First-principles data

KNdW2O8 in C2/m, neutral W vacancy (4-fold site), 24-atom cell
functional: TM
total magnetization of the cell: 6 μ_B
largest single-site spin moment (m<sub>max</sub>): 2.804 μ_B

Mg2CdZnO4 in P3m1
functional: HSE06
calculated largest gap near E<sub>F</sub>: 2.259 eV
calculated energy gap between occupied and unoccupied states: 2.259 eV

La<sub>3</sub>LuO<sub>6</sub> in Pm, no. 6
functional: HSE06
lattice parameter a: 3.914 Å
b lattice parameter: 6.080 Å
lattice parameter c: 6.556 Å

ZrTi3Fe2As3 in Amm2
functional: r²SCAN
magnetic moment: 0.5 μB per atom

IrGe<sub>4</sub> in P3<sub>1</sub>21, no. 152, Ir-site Ag, substituted fraction x = 1/6
functional: AM05
density of states within about 0.4 eV of the Fermi energy: 0.249 states/eV per atom

(10-10) MnNi<sub>3</sub>Zn<sub>2</sub> surface in P-3m1, no. 164, 7.0 Å thick film
functional: HSE06
remark: doubtful
work function: 4.2 eV

WFeIr<sub>6</sub> in P4/mmm, no. 123, neutral Ir antisite on the Fe site, 32-atom host supercell
functional: HSE06
density of states within about 0.4 eV of the Fermi energy: 0.401 states/eV per atom
spin polarisation in the vicinity of the Fermi level: -0.11 %
total magnetization of the cell: 2.987 μ_B
largest single-site spin moment (m<sub>max</sub>): 3.759 μ_B

ZrTi<sub>3</sub>Se<sub>8</sub>, Ti-site Al in a sheet, substituted fraction x = 1/9
functional: HSE06
work function: 6.0 eV

(111) AuAg<sub>3</sub>In<sub>8</sub> surface in Pm-3m, no. 221, 3.8 Å thick film
functional: optB88-vdW
remark: doubtful: it includes the strain energy of another functional's geometry
surface formation energy: 0.6 J m-2

Rb<sub>2</sub>PdH<sub>4</sub> in I4/mmm, no. 139, Rb-site Ba, substituted fraction x = 1/8
functional: LDA
calculated largest gap near E<sub>F</sub>: 2.265 eV
calculated energy gap between occupied and unoccupied states: 0.000 eV

(10-11) Cr<sub>2</sub>Mn surface in P-3m1, no. 164, 9.9 Å thick film
functional: vdW-DF3-opt1
remark: doubtful: it includes the strain energy of another functional's geometry
surface formation energy: 3.7 J m-2

YPdAl in Pnma, (001) surface, 7.7 Å film
functional: HSE03
calculated band gap: 0.0 eV